DFT results

1. Pd2OCl2 (I41/amd): r2SCAN maximum polar LO phonon wavenumber 647 1/cm
2. Ga1 In1 Mg1 O4 (R3m): r2SCAN centre of the most intense infrared absorption band 523 1/cm, intensity of the strongest IR band 1285 km/mol, combined IR intensity of all vibrational modes 4164 km/mol, maximum polar LO phonon wavenumber 683 1/cm
3. Fe3(PO4)2(OH)2 (P21/c): r²SCAN+U specific isochoric heat capacity c$_v$ at T = 298 K 0.680 J/(g K)
4. Ga5 P3 Se3 (Pmm2), 300 K: r2SCAN phonon frequency at which cumulative κ$_{lat}$ reaches 50% of the total 52 1/cm, phonon frequency at which cumulative κ$_{lat}$ reaches 90% of the total 109 1/cm
5. Ca3 O6 U1 (R$\bar{3}$), negative charge carriers (e⁻): r²SCAN with spin–orbit coupling (remark: The electrons are so heavy that they may hop rather than move in bands, which the calculation assumes) Seebeck coefficient S at T = 900 K and doping concentration 1e+18 cm⁻³ -814 μV/K, Seebeck coefficient S at T = 900 K and doping concentration 1e+19 cm⁻³ -616 μV/K, Seebeck coefficient S at T = 900 K and doping concentration 1e+20 cm⁻³ -417 μV/K, Seebeck coefficient S at T = 900 K and doping concentration 1e+21 cm⁻³ -212 μV/K
6. Al3 Pt5 (Pbam), Pt 4f, reference: platinum, in space group 225: r2SCAN core-level binding energy referenced to the Fermi level 72.15 eV, core-level binding energy shift 1.08 eV, initial-state contribution to the core-level shift 0.44 eV, final-state relaxation component of ΔBE 0.63 eV
7. C1 Lu3 Sn1 (Pm$\bar{3}$m): r2SCAN maximum phonon energy 68 meV
8. As4 Ge1 Si1 Zn2 (I$\bar{4}$), negative charge carriers (e⁻): r²SCAN with spin–orbit coupling (remark: The undoped crystal's own electrons and holes change the coefficient by 10 μV/K or more up to 10¹⁸ per cm³ at 900 K, and the second set's often at heavier doping and lower temperature too. Those values hang on the gap, and on giving electrons and holes the same relaxation time. r2SCAN usually makes a gap too narrow. HSE06 gives these bands a gap of 1.34 eV) maximum power factor per unit relaxation time (PF/τ) for Seebeck magnitudes ≥ 100 μV/K at 300 K 4.4 ×10¹⁰ W/(m K² s), maximum power factor per unit relaxation time (PF/τ) for Seebeck magnitudes ≥ 100 μV/K at 600 K 22 ×10¹⁰ W/(m K² s), maximum power factor per unit relaxation time (PF/τ) for Seebeck magnitudes ≥ 100 μV/K at 900 K 51 ×10¹⁰ W/(m K² s)
9. O5 Si1 Y2 (P2$_1$/c), negative charge carriers (e⁻): HSE06 with spin–orbit coupling Seebeck coefficient S at T = 900 K and doping concentration 1e+18 cm⁻³ -696 μV/K, Seebeck coefficient S at T = 900 K and doping concentration 1e+19 cm⁻³ -498 μV/K, Seebeck coefficient S at T = 900 K and doping concentration 1e+20 cm⁻³ -306 μV/K, Seebeck coefficient S at T = 900 K and doping concentration 1e+21 cm⁻³ -147 μV/K
10. Ag3 S1 Se3 V1 (R3m): r²SCAN and r²SCAN+rVV10 max. EO coefficient r$_{ij}$ 1.22 pm/V, (n³r)_max 18.4 pm/V, maximum electro-optic figure of merit n³r/ε (ε along the field) 2.73 pm/V
11. HgGeS (P3m1): r²SCAN+rVV10 and r²SCAN centre of the most intense infrared absorption band 247 1/cm, intensity of the strongest IR band 534 km/mol, combined IR intensity of all vibrational modes 612 km/mol, maximum polar LO phonon wavenumber 386 1/cm
12. Ga2 S1 Si1 (I$\bar{4}$2d): r2SCAN frequency of the highest phonon mode 418 1/cm, highest longitudinal-optic mode frequency at the Brillouin zone centre 418 1/cm, average phonon frequency 224 1/cm, θ$_D$ (from mean phonon frequency) 430 K, max. phononic bandgap width 59 1/cm, zero-point energy 41.7 meV/atom